Computed values

InSc2N3 (space group No. 164), on the lattice of YSc2N3 by GGA-PBE → lowest Γ-point phonon frequency excluding acoustic modes (imaginary reported as negative) 94.81 cm⁻¹